DFT results

zinc-blende aluminum monophosphide, silicon at an interstitial site | DD-RSH-CAM (remark: a lower state may be missing; a charge may not be stable; this method missed its lab check on levels) | full width at half maximum of the emission band at 300 K for hole capture at charge +1 0.46 eV
the reaction COH* → OH* + C* on N-terminated ε-TaN(10-11) | optB88-vdW//rev-vdW-DF2 (remark: not checked against measurements) | ΔrE for separately adsorbed species -1.39 eV
gaseous Y(SMe)3, name: tris(methanethiolato)yttrium | binary-encounter-Bethe (BEB) theory on Hartree-Fock orbitals with an ωB97M-V threshold (remark: not checked against measurements; Hartree-Fock's electronic state may differ from DFT's) | 70 eV total electron ionisation (EI) cross-section 24.2 Å² | 100 eV total electron ionisation (EI) cross-section 22.8 Å² | 200 eV total electron ionisation (EI) cross-section 17.4 Å² | 500 eV total electron ionisation (EI) cross-section 9.89 Å² | 1000 eV total electron ionisation (EI) cross-section 5.92 Å²
the aqueous cleavage of the Ge-H bond of GeH(GeH3)F-H (a cluster model of germanium) by OH⁻, 3 further explicit waters, etchant at 1 mol/L, associative path | PBE0-D3(BJ)/SMD//B3LYP-D4 (remark: this method missed its lab check; the change with temperature is unreliable; rough, as its top isn't a saddle; ωB97M-V's barriers for Ge and SiGe are far above those from measured etch rates) | log10 of the Eyring rate constant per bond (s⁻¹) at 80 °C and 1 M etchant -2.7
tetragonal P42/nmc ZrO2 with La and Nb substituting 12.5% and 12.5% of the cations, respectively, stress-free, one quasi-random Zr24La4Nb4O64 cell | HSE06 on r2SCAN+rVV10 geometries (remark: not checked against measurements; the polar phase is strongly distorted) | top of the occupied states relative to that of the polar Pca2_1 phase, anion-aligned -0.04 eV | E_CBM − E_CBM(polar Pca21 phase), aligned at the anions -0.01 eV
moly disilicide (MoSi2) [I4/mmm], interstitial silver (Ag_i) diffusion | r2SCAN meta-GGA (remark: not checked against measurements) | in-plane migration barrier, (001) plane 2.53 eV | activation energy for migration in three dimensions 3.23 eV
monoclinic HfO2 [P21/c], Fe on Hf's site, charge -1, spin 5/2, about C1 symmetry, nucleus: O with 1 Fe at 1.96 Å and 2 Hf at 2.02 to 2.11 Å, 1.96 Å from the atom with the most spin | HSE06 hybrid DFT | p contribution to the site's PAW-sphere spin magnetisation 0.114 electrons
Si3N4-on-silicon system with (111) substrate orientation, Si atom (bonded to 1 H at 1.47 Å and 3 N at 1.69 to 1.79 Å; 1.7 Å from the defect's centre; 3.6 Å into the amorphous Si3N4 from the interface) at an N dangling bond (backed by three Si) (charge -1; 5.1 Å into the amorphous Si3N4 from the interface) in a stack | PBEsol ΔSCF on HSE06 geometries (remark: atoms' shifts narrowly missed their lab check; one small model of the interface; the frozen core made Si's shifts 12% too large in test molecules) | Si 2p chemical shift relative to the same atom in the absence of the defect -1.00 eV | initial-state term of ΔEB(Si 2p) relative to the same atom in the defect-free model -1.00 eV | screening part of the defect-induced Si 2p core-level shift (same atom, with vs. without the defect) 0.00 eV
bare Pt(111), one impact of a neutral 6.8 eV Xe atom, incident at 45° from the normal, on a line that passes 1.61 Å from Pt at the top and 1.20 Å from Pt at the top, slab at 0 K, depths below the host's highest atom, negative above it | r2SCAN molecular dynamics (remark: one trajectory, not a mean) | PE gain (t = 408.6 fs) 0.91 eV
Ta(N(CH3)2) adsorbed on Si-terminated TaSi2(10-12) | optB88-vdW//rev-vdW-DF2 (remark: the same calculation in rev-vdW-DF2 missed its lab check) | formation energy relative to Ta(s), CH4(g), NH3(g) and H2(g) 0.84 eV
elemental ruthenium (Ru) [P63/mmc], freestanding 0.23 nm thick membrane with (10-10) surface orientation, made, 2 atomic layers, both faces Ru-terminated and cut 0.78 Å above the next layer | PBEsol on rescaled r2SCAN geometries (remark: the relaxation wasn't fully converged) | largest atomic moment, m_max 0.80 μB | Σμ_i over all atoms in the 2-atom cell 1.60 μB
amorphous multicomponent oxide with In, Ga and Zn cations in a mole ratio of 5:1:3, O atom (bonded to 2 In, 1 Ga and 1 Zn; 3.31 Å from the defect) at an O vacancy holding two H (charge 0; as two H on metals; the missing O was bonded to 3 In and 1 Ga; nearest metals Ga at 1.9 Å, In at 2.3 Å, In at 2.3 Å, In at 2.4 Å and In at 3.5 Å) | LAK on r2SCAN geometries (remark: such values missed their lab check; a learned potential made the glass) | ¹⁷O quadrupolar coupling constant C_Q 2.50 MHz
3C-carborundum [F-43m], substitutional lithium on the carbon site, charge +3, Li relaxed off the site, like an interstitial beside a vacancy, no free-carrier scattering, 1e20 defects/cm³ | PBEsol (partly with r2SCAN force constants) + T-matrix and Boltzmann transport (remark: the same calculation in r2SCAN missed its lab check on dopants that give free carriers; the defect's scattering is probably a little low; may not be converged in the phonon mesh; from a small supercell, whose images affect the defect strongly) | lattice thermal conductivity κL at 200 K 280 W/m·K | lattice thermal conductivity κL at 400 K 149 W/m·K | lattice thermal conductivity κL at 600 K 106 W/m·K
wurtzite zinc monoxide [P63mc], substitutional antimony on the zinc site, charge +3 | r2SCAN meta-GGA (remark: such values missed their lab check) | O 1s ΔBE (initial state, defective minus perfect crystal, 3-atom average at 1.9 Å from the defect center) 2.41 eV | ΔEB(O 1s) w.r.t. perfect bulk (initial-state approx., 1 atom, 2.0 Å from defect center) 2.30 eV | ΔEB(O 1s) w.r.t. perfect bulk (initial-state approx., 1 atom, 2.1 Å from defect center) 2.11 eV
gas-phase reaction HfCl4(NHMe2) → HfCl4 + HNMe2 | a collision-limit estimate on ωB97M(2)//PBE0-D3(BJ) (remark: not checked against measurements) | maximum possible log10 k∞ at 200 °C, k∞ in s⁻¹ 5.8 | maximum possible log10 k∞ at 300 °C, k∞ in s⁻¹ 8.0 | maximum possible log10 k∞ at 400 °C, k∞ in s⁻¹ 9.4
sliding α-In2Se3 vdW bilayer (inner cation planes fourfold coordinated, initial stacking AcBbA BcCaB, final stacking AcBbA CaAbC), at +4% biaxial strain, sites lettered from the bottom, anions in capitals | DFT-LDA (remark: not checked against measurements) | Frenkel-Kontorova shear soliton energy 0.744 eV/nm | tensile domain-wall energy per unit length in the FK model 1.317 eV/nm | domain wall width w_tensile (FK model) 4.81 nm
substitutional Ta at a site 5.2 Å below the Rh(110) surface | rev-vdW-DF2 (remark: this method missed its lab check on pure metals) | substitution energy of Ta for Rh relative to bulk Ta and bulk Rh -2.11 eV
atomic I adsorbed on Al/Ni-terminated NiAl(110) precovered with 4.3 I per nm², 0.94 nm² cell | rev-vdW-DF2 (remark: this method missed its lab check on clean surfaces) | adsorption energy E_ads (negative = bound) -2.33 eV | adsorption energy penalty vs. the clean surface (positive = weaker binding) 0.41 eV
dissociative electron capture by Rh(CO)2(NO) in the gas phase giving Rh(CO)2 + NO⁻ | PBE0-D3(BJ)//ωB97X-D3(BJ) (remark: not checked against measurements) | thermodynamic energy threshold E_thr at 0 K 1.67 eV
gas-phase reaction TiCp2Cl2 → TiCpCl2 + Cp | ωB97M-V//PBE0-D3(BJ) (remark: not checked against measurements; unsure, as CCSD(T) disagrees) | BDE at 298 K 213.8 kJ mol⁻¹ | G(products) − G(reactants) at 298 K and 1 bar 145 kJ mol⁻¹ | G(products) − G(reactants) at 500 K and 1 bar 100 kJ mol⁻¹ | G(products) − G(reactants) at 700 K and 1 bar 55 kJ mol⁻¹
the aqueous cleavage of the Si-H bond of SiH(SiH3)2-H (a cluster model of silicon) by HF2⁻, 4 further explicit waters, etchant at 1 mol/L, associative path | ωB97M-V/SMD//B3LYP-D4 (remark: this method missed its lab check) | electronic part (gas phase) of the Gibbs activation barrier at 25 °C -17.2 kJ mol⁻¹ | implicit solvation term in ΔG‡ (25 °C) 44.4 kJ mol⁻¹ | ZPE contribution to ΔG‡ at 25 °C 2.0 kJ mol⁻¹ | thermal enthalpy contribution to ΔG‡ at 25 °C 0.9 kJ mol⁻¹ | ΔG‡ − ΔH‡ at 25 °C (entropic term, −TΔS‡) 49.0 kJ mol⁻¹
graphene-supported Ta_6 cluster, lowest heaped or upright form | r2SCAN+rVV10 | minimum Ta–Ta distance within the cluster 2.34 angstrom | min. distance to a surface carbon atom 2.37 angstrom | sum of the Bader charges of the cluster atoms 1.93 e | Σm_Hirshfeld over the cluster atoms (spin only) 0.0 μB | E_adh (vs. isolated cluster at its as-adsorbed geometry, positive if bound) 3.98 eV
α-cristobalite SiO2(101) slab terminated by 2.4 Me3SiO and 2.4 OH groups per nm² of surface, N atom (in F2N; bonded to 2 F, and to C of the surface) of reacted NF3 (split into CH3F2N (with CH3 from the slab, with no bond to the surface) and F (on Si)), coverage 0.61 per nm² | r2SCAN+rVV10 (remark: one of several forms of this termination; other products may be lower) | N-F bond distance 1.42 angstrom | bond length between adsorbate N and surface C 1.45 angstrom | Δz above the uppermost heavy atom of the adsorbate-free surface -0.2 angstrom
interstitial F in amorphous In-Ga-Zn oxide (In:Ga:Zn = 1:3:6), mean over sites, Fermi level at the conduction band minimum, against ½F2 | HSE06 (relaxed in HSE06) (remark: a learned potential made the glass; not checked against measurements) | defect formation energy E^f[X^q] for q = -1 -3.46 eV